When solute Au atoms in niobium(IV) carbide (NbC) (space group Fm-3m) (chemical potentials bounded by the elemental phases or spontaneous vacancy formation, competing compounds not considered) is calculated with r2SCAN (remark: not checked against measurements; this route is in doubt), the Q_int (equilibrium, Nb-rich, from the most stable site) is 8.00 eV and the Q_int (equilibrium, C-rich, from the most stable site) is 7.94 eV.
We ran r2SCAN-D4//ωB97X-D3(BJ) on gaseous CuClBr (name: bromochlorocopper) (remark: the double hybrid and the other functionals disagree) and found that its adiabatic EA is 3.72 eV.
When a twinned bicrystal of MnP-type NiSi with boron in the interstices of its (111) twin boundary (segregant areal density 2.63 nm^-2) is calculated with r2SCAN, the d_min(B-Ni) is 2.02 Å, the d_min(B-Si) is 2.11 Å, the Q_Bader of solute B is -0.74 e and the extra boundary-normal displacement of the grains compared with the clean boundary (positive = expansion) is 0.12 Å.
We ran HSE06 on a Si atom (bonded to 4 Si at 2.34 to 2.43 Å; 2.3 Å from the defect's centre; 2.0 Å into the Si from the interface) at a Si vacancy (charge -1; spin moment 1 μB; 3.4 Å into the Si from the interface) in a stack of epi-Si0.5Ge0.5 on (001) Si with no strain relaxation (remark: one small model of the interface; atoms move off their sites) and found that its ground-state IAO charge of Si is -0.01 e.
When the transition state in the aqueous oxidation of the Si-Si bond of SiH2-Si on an edge of a ten-atom cage cut from silicon and capped with H, as on a (100) face (a cluster model of silicon) by H2SO5 (3 further explicit waters, etchant at 1 mol/L, its parts already together, one-step oxidation; at this point: 2 Si-O bonds form, Si-Si breaks, O-O breaks and 2 H transfers) is calculated with ωB97M-V/SMD//B3LYP-D4, the WBI of the Si–Si bond to the leaving group is 0.77, the IAO partial charge of the central Si is 0.55 e, the IAO atomic charge on the departing Si atom is 0.01 e and the Si-O Wiberg bond order (forming bond) is 0.41.
We ran r2SCAN+rVV10 on rev-vdW-DF2 geometries on an ordered monolayer of the carboxylic acid C13H23F3O2 (R-COOH → RCOO* + ½ H2, R = 12,12,12-trifluorododecyl) on bare Co(0001) surface (3.81 molecules per square nanometre, with 1 in the computational cell) (remark: not checked against measurements) and found that its SAM formation energy per molecule vs the unfunctionalized surface and gas-phase precursor (negative if exothermic) is -2.04 eV and its φ (uncoated substrate) is 5.12 eV.
We ran scalar-relativistic ωB97M-V on an isolated neutral Lu–Lu atom pair (lowest state found, referenced to the free atoms) (remark: not checked against measurements) and found that its potential energy of interaction with the atoms 0.4 Å apart is 9608.7 eV, its potential energy of interaction with the atoms 0.45 Å apart is 6635.9 eV, its potential energy of interaction with the atoms 0.5 Å apart is 4709.3 eV, its potential energy of interaction with the atoms 0.6 Å apart is 2418.4 eV, its potential energy of interaction with the atoms 0.7 Å apart is 1300.1 eV and its potential energy of interaction with the atoms 0.8 Å apart is 733.1 eV.
When the gas-phase reaction Mo(MeCp)(CO)(NO) + C6H5OH → MoH(OC6H5)(MeCp)(CO)(NO) (second reactant: a molecular model of a phenolic hydroxyl; surface modeled: an oxidised carbon mask, or a resist) is calculated with PBE0-D3(BJ)//ωB97X-D3(BJ) (remark: not checked against measurements; the path may end in a higher isomer of the product), the 298 K reaction enthalpy is -104.4 kJ mol⁻¹.